Calculated properties

| formula | space group | system | theory | computed bandgap energy [eV] |
|---|---|---|---|---|
| rhombohedral Cd₃Mg₂S₂Se₃ | R3m, No. 160 | fixed Mg₂Zn₃S₂Se₃ cell | HISS | 2.75 |